Calculations on the reaction Al(CH2CHCH2)(N(CH3)2)* → Al(N(CH3)2)* + CH2CHCH2* on Al-terminated Ni2Al3(10-11) with rev-vdW-DF2 (remark: the barrier may be too low, as DFT didn't follow the whole path) yield a length of the breaking Al-C bond in the transition state of 2.98 Å, a magnitude of the imaginary frequency at the transition state in the rigid-slab approximation of 16 cm⁻¹, a q$_{Bader}$(ads) at the TS of -1.14 e and a zero-point vibrational energy correction to the forward reaction barrier of 0.01 eV.